Calculations on LaRuZn2 (Cmcm) with r²SCAN+rVV10 yield a density of 7.97 g/cm³, an energy above competing phases of 58 meV/atom, a cohesive energy of 3.86 eV/atom and a states at Fermi level of 0.59 per eV per atom. With r²SCAN+rVV10, we obtain for AuCrSnTe5 (Cm) a density of 7.24 g/cm³, an energy above competing phases of 36 meV/atom, a cohesive energy of 3.17 eV/atom and a states at Fermi level of 0.24 per eV per atom. With r2SCAN, we obtain for BiC2CuO6 (P21) a density of 5.09 g/cm³, an energy above competing phases of 44 meV/atom and a cohesive energy of 5.09 eV/atom. Calculations on O6SnTiY2 (P-6m2) with r²SCAN+rVV10 yield a density of 5.39 g/cm³, an energy above competing phases of 274 meV/atom, a cohesive energy of 6.49 eV/atom and a states at Fermi level of 0.19 per eV per atom. With r²SCAN+U, we obtain for MoO3Pb (Fd-3m) a density of 8.14 g/cm³, an energy above competing phases of 57 meV/atom and a states at Fermi level of 0.21 per eV per atom. Calculations on GaHgI3Te (P1) with r²SCAN+rVV10 yield a density of 5.54 g/cm³, an energy above competing phases of 63 meV/atom and a cohesive energy of 2.15 eV/atom. With r²SCAN+rVV10, we obtain for Zn3HfS5 (Pmma) a density of 4.94 g/cm³, an energy above competing phases of 65 meV/atom and a cohesive energy of 4.20 eV/atom. Calculations on Cu2Ni2O5 (P2/m) with r²SCAN+U yield a density of 6.28 g/cm³ and a states at Fermi level of 0.134 per eV per atom.